formula; case; method; remark; bulk modulus K (VRH) [GPa]; shear modulus G (VRH) [GPa]
Sc,F-codoped polar orthorhombic Hf₀.₅Zr₀.₅O₂ (Pca2₁) with Sc on 6.25% of cation sites and F on 3.12% of anion sites; stress-free, Hf₁₅Zr₁₅Sc₂O₆₂F₂ SQS supercell, one configuration; LDA; not checked against measurements; 228; 112
polar orthorhombic Hf₀.₅Zr₀.₅O₂ (space group 29) with cation-site Y at 6.25% and compensating O vacancies on 1.56% of the O sublattice; stress-free, Hf₁₅Zr₁₅Y₂O₆₃ SQS supercell, one configuration; r2SCAN; not checked against measurements; 207; 103
Ta,N-codoped polar orthorhombic ZrO₂ (Pca2₁) with Ta on 3.12% of cation sites and N on 1.56% of anion sites; stress-free, Zr₃₁TaO₆₃N SQS supercell, one configuration; LDA; not checked against measurements; 226; 111
beryllium-doped tetragonal Hf₀.₅Zr₀.₅O₂ (space group P42/nmc) with Be on 9.38% of its cation sites and compensating vacancies on 4.69% of its O sites; stress-free, Zr₁₅Hf₁₄Be₃O₆₁ SQS supercell, one configuration; r2SCAN+rVV10; "not checked against measurements; the tetragonal cell is distorted, and is tetragonal only on average"; 203; 62
tetragonal (P42/nmc) HfO2 with Zr on 50% of the cation sites, with the dopants filling adjacent cation planes in turn, normal to the polar phase's a axis; stress-free, Hf16Zr16O64 cell; r2SCAN+rVV10; not checked against measurements; 203; 74
polar orthorhombic HfO₂ (space group 29) with cation-site Yb at 12.5% and compensating O vacancies on 3.12% of the O sublattice; stress-free, Hf₂₈Yb₄O₆₂ SQS supercell, one configuration; HSE06; not checked against measurements; 206; 95
tetragonal (P42/nmc) ZrO2 with Ga on 12.5% of the cation sites and Ta on 12.5% of the cation sites; stress-free, one quasi-random Zr24Ga4Ta4O64 cell; r2SCAN+rVV10; "not checked against measurements; the tetragonal cell is distorted, and is tetragonal only on average"; 174; 47
polar Pca2₁ Hf₀.₅Zr₀.₅O₂ with cation-site fractions of 6.25% Ca and 12.5% Nb; stress-free, Hf₁₃Zr₁₃Nb₄Ca₂O₆₄ SQS supercell, one configuration; r2SCAN; not checked against measurements; 191; 101
monoclinic (P21/c) Hf0.5Zr0.5O2 with Zn on 6.25% of the cation sites and compensating vacancies on 3.12% of the O sites; stress-free, one quasi-random Hf15Zr15Zn2O62 cell; r2SCAN+rVV10; not checked against measurements; 182; 90
polar orthorhombic (Pca21) ZrO2 with Gd on 3.12% of the cation sites, Ga on 3.12% of the cation sites and compensating vacancies on 1.56% of the O sites; stress-free, one quasi-random Zr30GdGaO63 cell; r2SCAN; not checked against measurements; 199; 93
HfO₂ in the polar orthorhombic Pca2_1 structure with Mo replacing 6.25% of the cations and 3.12% of the cation sites left empty for charge compensation; stress-free, Hf₂₉Mo₂O₆₄ SQS supercell, one configuration; r2SCAN; not checked against measurements; 162; 99
polar orthorhombic ZrO₂ (space group 29) with cation-site Bi at 6.25% and compensating O vacancies on 1.56% of the O sublattice; stress-free, Zr₃₀Bi₂O₆₃ SQS supercell, one configuration; r2SCAN+rVV10; not checked against measurements; 195; 99
Sc,F-codoped polar orthorhombic HfO₂ (Pca2₁) with Sc on 12.5% of cation sites and F on 6.25% of anion sites; stress-free, Hf₂₈Sc₄O₆₀F₄ SQS supercell, one configuration; r2SCAN+rVV10; not checked against measurements; 218; 114
Ce-alloyed polar Pca2₁ Hf₀.₅Zr₀.₅O₂ with Ce on 18.8% of cation sites; stress-free, Hf₁₃Zr₁₃Ce₆O₆₄ SQS supercell, one configuration; r2SCAN; not checked against measurements; 207; 95
polar orthorhombic (Pca21) Hf0.5Zr0.5O2 with Te on 3.12% of the cation sites; stress-free, one quasi-random Zr16Hf15TeO64 cell; LDA; not checked against measurements; 228; 113
(Al, Ta) co-doped monoclinic HfO₂ (P21/c) with 6.25% Al and 6.25% Ta on the cation sites; stress-free, Hf₂₈Al₂Ta₂O₆₄ SQS supercell, one configuration; r2SCAN+rVV10; not checked against measurements; 207; 98